Simulation summary

Formula	Symmetry	Case	Method	Remark	A_iso(⁸⁹Y) [MHz]	Anisotropic ⁸⁹Y hyperfine parameter b (A∥ = a + 2b) [MHz]
cubic Y2O3	Ia-3	Hf on Y's site next to N on O's site, charge -1, spin 1/2, on the Y site with 6 O at a mean 2.28 Å, about C1 symmetry, nucleus: Y with 6 O at 2.24 to 2.38 Å, 3.81 Å from the atom with the most spin	PBEsol on HSE06 geometries	hardly checked against measurements for such a metal; the orbital term is left out, and may be large; the isotropic part lacks core polarization	-22.9	-2.29